Computed values

Formula & Space group & Functional & Result \\
\hline
MgMnUO6 (magnesium manganese uranium oxide) & P4_2nm & r2SCAN+U & N_v at 300 K 1.1e+20 cm^-3; valence-band separation E_v1 − E_v2 within the VBM spin channel 0.20 eV; energy distance to the opposite-spin VBM 0.05 eV \\
AgB2O4 & I-42d & r2SCAN & N_v at 300 K 1.9e+20 cm^-3; valence-band separation E_v1 − E_v2 within the VBM spin channel 0.00 eV; energy distance to the opposite-spin VBM 0.24 eV \\
La2NiMnO6 & P21/c & r2SCAN+U & N_v at 300 K 4.5e+19 cm^-3; valence-band separation E_v1 − E_v2 within the VBM spin channel 0.00 eV; energy distance to the opposite-spin VBM 0.59 eV \\
NaCaTiCl6 (sodium calcium titanium chloride) & C2/c & r2SCAN+U+rVV10 & N_v at 300 K 3.3e+20 cm^-3; valence-band separation E_v1 − E_v2 within the VBM spin channel 0.00 eV; energy distance to the opposite-spin VBM 1.60 eV \\
CsCuCl3 (cesium copper chloride) & C2/m & r2SCAN+rVV10 & N_v at 300 K 3.5e+20 cm^-3; valence-band separation E_v1 − E_v2 within the VBM spin channel 0.09 eV; energy distance to the opposite-spin VBM 0.20 eV \\
Ag2P2O7 & C2/c & r2SCAN & N_v at 300 K 1.7e+20 cm^-3; valence-band separation E_v1 − E_v2 within the VBM spin channel 0.11 eV; energy distance to the opposite-spin VBM 0.06 eV \\
C6H4CuN4O2 & P2_12_12_1 & r2SCAN+rVV10 & N_v at 300 K 6.2e+20 cm^-3; valence-band separation E_v1 − E_v2 within the VBM spin channel 0.00 eV; energy distance to the opposite-spin VBM 0.21 eV \\
SrPuO4 (strontium plutonium oxide) & C2/m & r2SCAN & N_v at 300 K 3.4e+19 cm^-3; valence-band separation E_v1 − E_v2 within the VBM spin channel 0.78 eV; energy distance to the opposite-spin VBM 0.89 eV \\
CuMoF6 (copper molybdenum fluoride) & I4/mmm & r2SCAN+U & N_v at 300 K 9.1e+20 cm^-3; valence-band separation E_v1 − E_v2 within the VBM spin channel 0.00 eV; energy distance to the opposite-spin VBM 0.24 eV \\
C10H22MnN4O16P4 & P-1 & r2SCAN+U+rVV10 & N_v at 300 K 7.6e+20 cm^-3; valence-band separation E_v1 − E_v2 within the VBM spin channel 0.38 eV; energy distance to the opposite-spin VBM 1.14 eV \\
Mn11FeP12O48 & Pm & r2SCAN+U & N_v at 300 K 9.8e+19 cm^-3; valence-band separation E_v1 − E_v2 within the VBM spin channel 0.04 eV; energy distance to the opposite-spin VBM 0.03 eV \\
Ca2MnGeO6 & P21/c & r2SCAN+U & N_v at 300 K 4.1e+20 cm^-3; valence-band separation E_v1 − E_v2 within the VBM spin channel 0.00 eV; energy distance to the opposite-spin VBM 0.03 eV \\
C10H8CoN14 & C2/c & r2SCAN+rVV10 & N_v at 300 K 9.2e+20 cm^-3; valence-band separation E_v1 − E_v2 within the VBM spin channel 0.01 eV \\
Na2NiMnO4 (sodium nickel manganese oxide) & P2/m & r2SCAN+U & N_v at 300 K 5.9e+19 cm^-3; valence-band separation E_v1 − E_v2 within the VBM spin channel 0.80 eV; energy distance to the opposite-spin VBM 0.92 eV \\
Rb3GdBr6 & C2 & r2SCAN+rVV10 & N_v at 300 K 7.9e+20 cm^-3; valence-band separation E_v1 − E_v2 within the VBM spin channel 0.00 eV; energy distance to the opposite-spin VBM 0.00 eV \\
Eu2GeB2O8 & Pbcn & r2SCAN & N_v at 300 K 8.3e+19 cm^-3; valence-band separation E_v1 − E_v2 within the VBM spin channel 0.00 eV; energy distance to the opposite-spin VBM 0.60 eV \\